## Au8Zn2In in C2/m
MACE-MPA-0 (machine-learned potential) results
formation energy: -0.14 eV per atom

## ThMn12-type Be12Ti
WC results
density of states within about 0.4 eV of the Fermi level: 0.214 states/eV per atom

## beryllium cadmium selenide (Be2CdSe3) in Cc, No. 9, lattice fixed to that of Be2ZnSe3
PBEsol0 results
theoretical band gap: 3.95 eV

## sodium thallium chloride (Na2TlCl5) in I4mm, No. 107
r²SCAN results
onset of strong absorption (10 per μm): 3.300 eV
reflectance at 589 nm: 6.236 %
refractive index at 589 nm: 1.666
extinction coefficient at 589 nm: 0.000
refractive index at 193 nm: 1.528
extinction coefficient at 193 nm: 0.048